Calculated properties

[revPBE] ordered Si0.5Ge0.5O2 (No. 20): directionally averaged hole effective mass (harmonic mean) = 2.598 m₀
[revPBE] Al1 Bi1 O6 Sc2 (No. 148): directionally averaged hole effective mass (harmonic mean) = 2.537 m₀
[PBE] Se1 Te5 Zn6 (No. 5): directionally averaged hole effective mass (harmonic mean) = 0.198 m₀
[rev-vdW-DF2] tungsten(IV) sulfide (No. 194), nanosheet, layer number N = 1: directionally averaged hole effective mass (harmonic mean) = 0.417 m₀
[AM05] ordered NaMgSb0.5P0.5 (No. 8): directionally averaged hole effective mass (harmonic mean) = 0.374 m₀
[PBE+U] ordered SrHf0.5Ti0.5O3 (No. 87) (remark: doubtful): directionally averaged hole effective mass (harmonic mean) = 2.021 m₀
[GLLB-SC] Pt1 S2 Se2 Sn1 (No. 6), nanosheet, 2 layers thick: directionally averaged hole effective mass (harmonic mean) = 0.527 m₀
[r2SCAN+D3(BJ)] InSbSeTe2 (R3m), sheet, 2 layers: directionally averaged hole effective mass (harmonic mean) = 0.312 m₀
[r2SCAN] K1 O3 Rb1 Sn2 (No. 166): directionally averaged hole effective mass (harmonic mean) = 0.236 m₀
[PW91] Li2TaSbO6 (R-3): directionally averaged hole effective mass (harmonic mean) = 2.314 m₀
[PBE] Pb4 S3 Se1 Sn1 Te1 (No. 44) (remark: doubtful: the gap is so narrow that the bands may be inverted): directionally averaged hole effective mass (harmonic mean) = 0.125 m₀
[MS2] GaS (P63mc): directionally averaged hole effective mass (harmonic mean) = 0.498 m₀
[PBE] ordered Al0.375In0.125Ga0.5As (No. 156): directionally averaged hole effective mass (harmonic mean) = 0.095 m₀, ΔH_mix relative to InGaAs2 (P3m1) and AlGaAs2 (P3m1) = 0.427 meV/atom
[mBJ] indium metaphosphate (No. 9) (remark: doubtful): directionally averaged hole effective mass (harmonic mean) = 3.810 m₀
[PBE] ordered SnSe1.25S0.75 (No. 8): directionally averaged hole effective mass (harmonic mean) = 0.768 m₀
[LDA] Ge2 O6 Ti1 (No. 5) (remark: doubtful): directionally averaged hole effective mass (harmonic mean) = 3.684 m₀